DFT results

When reacted EtCOOH (turned into C4H9O2 (with CH3 from the slab, on Si)) on amorphous SiO₂ terminated with 2.1 OSiMe3 and 2.1 OH per nm² (coverage 0.69 per nm²) is calculated with r²SCAN on r²SCAN+rVV10 geometries (remark: one small patch, and a learned potential made the glass; the surface is metastable, as it has a lower form; other products may be lower), the change in the vacuum energy level from the adsorbate-free to the adsorbate-covered surface is 0.13 eV.